First-principles data

compound & symmetry & functional & remark & E$_{form}$ [eV/atom] \\
\hline
monoclinic WSn$_3$S$_5$Se$_3$ & Cm & DFT (PBEsol) & - & -0.37 \\
V3Hf2Ta3C8 & P2/m & HSE06 hybrid DFT & doubtful: it includes the strain energy of another functional's geometry & -0.71 \\
tetragonal ordered Ba$_{0.75}$Ca$_{0.25}$Te & P4/mmm & MS2 & doubtful: it includes the strain energy of another functional's geometry & -1.81 \\
tetragonal InSc$_2$CSn & P4/mmm & r²SCAN-L & - & -0.37 \\
orthorhombic TiPdGe & Pnma & OFR2 & doubtful: it includes the strain energy of another functional's geometry & -0.72 \\
Cu4CoSn2S7 & C2 & MACE-MPA-0 (machine-learned potential) & not the ground state & -0.33 \\
La3Al15Si5O37 & Cc & r²SCAN+D3(BJ) & doubtful: the cell isn't fully relaxed & -3.21 \\
Mg2Sn4CN & P-3m1 & PET-OMAD-S (machine-learned potential) & - & 0.40 \\